First-principles data

We ran r²SCAN+SOC on MgCdZn2S4 (Cm, monoclinic) (+2.4% biaxial strain in the (001) plane) and found that its strain-induced change in total energy is 6.653 meV/atom and its mean in-plane stress (negative in compression) is 2.026 GPa.

When ZrRuFeSn (F-43m, cubic) (+2.4% uniaxial strain along [110], other dimensions held) is calculated with rMS-RPBEl, the strain-induced change in total energy is 8.948 meV/atom and the σ_uniaxial (tensile > 0) is 7.620 GPa.

We ran DFT (PBEsol) on Mg4SSe3 (Pm-3m) (-1.5% uniaxial strain along [001], other dimensions held) and found that its strain-induced change in total energy is 1.966 meV/atom and its σ_uniaxial (tensile > 0) is -2.168 GPa.

When open-framework elemental silicon (Si24) (-1.6% uniaxial strain along [010]) is calculated with DFT (LDA), the strain-induced change in total energy is 3.098 meV/atom and the σ_uniaxial (tensile > 0) is -2.922 GPa.

We ran PET-OMAD-S (machine-learned potential) on Sn4SSe3 (R-3m, rhombohedral) (-1.2% uniaxial strain along [1-100]) and found that its strain-induced change in total energy is 0.360 meV/atom and its σ_uniaxial (tensile > 0) is -0.391 GPa.

When K2YO6I (Fm-3m, cubic) (+3% biaxial strain in the (001) plane, other dimensions held) is calculated with rVV10, the strain-induced change in total energy is 21.79 meV/atom and the mean in-plane stress (negative in compression) is 7.380 GPa.

We ran SevenNet-l3i5 (machine-learned potential) on Pb5SnS4Se2 (P-3m1, trigonal) (+2.4% biaxial strain in the (11-20) plane) and found that its strain-induced change in total energy is 7.891 meV/atom and its mean in-plane stress (negative in compression) is 1.840 GPa.

When Zn2SSe (I-42d, tetragonal) (-1% biaxial strain in the (110) plane) is calculated with MACE-MPA-0 (machine-learned potential), the strain-induced change in total energy is 1.662 meV/atom and the mean in-plane stress (negative in compression) is -1.222 GPa.

We ran PET-OMat-S (machine-learned potential) on AlB2P3 (P3m1, trigonal) (+0.75% uniaxial strain along [0001]) and found that its strain-induced change in total energy is 0.634 meV/atom and its σ_uniaxial (tensile > 0) is 1.899 GPa.

When MgCd2HgS4 (I-42m, tetragonal) (-1% biaxial strain in the (001) plane) is calculated with PET-OMat-S (machine-learned potential), the strain-induced change in total energy is 0.792 meV/atom and the mean in-plane stress (negative in compression) is -0.498 GPa.

When Pb2CdSn2S5 (R-3m, rhombohedral) (+0.75% biaxial strain in the (0001) plane) is calculated with r²SCAN+rVV10, the strain-induced change in total energy is 0.769 meV/atom and the mean in-plane stress (negative in compression) is 0.678 GPa.

When NaAgCdGeSe4 (I-4, tetragonal) (-0.5% uniaxial strain along [100]) is calculated with DFT (PBEsol), the strain-induced change in total energy is 0.048 meV/atom and the σ_uniaxial (tensile > 0) is -0.112 GPa.

We ran rVV10 on RuSe2 (C2/m) (+1.2% shear strain between [001] and [010]) and found that its strain-induced change in total energy is 0.571 meV/atom and its shear stress is 0.723 GPa.

We ran DFT (r2SCAN) on SnHgS2 (P3m1, trigonal) (+0.5% uniaxial strain along [11-20]) (remark: doubtful: it relaxed to a cell whose proportions differ from the given one's by over 8%) and found that its strain-induced change in total energy is 0.159 meV/atom and its σ_uniaxial (tensile > 0) is 0.366 GPa.

We ran MACE-MPA-0 (machine-learned potential) on WN (Pm-3m) (+1% biaxial strain in the (001) plane) and found that its strain-induced change in total energy is 3.995 meV/atom and its mean in-plane stress (negative in compression) is 5.364 GPa.

When AuPS2 (Cm, monoclinic) (+0.8% uniaxial strain along [001]) is calculated with rVV10, the strain-induced change in total energy is 0.211 meV/atom and the σ_uniaxial (tensile > 0) is 0.376 GPa.